Computed values

When PbTe (Fm-3m) is measured, the formation enthalpy is -70.7 kJ/mol (298 K). BLYP gives rock-salt PbTe (Fm-3m) a heat of formation of -0.5 eV atom⁻¹.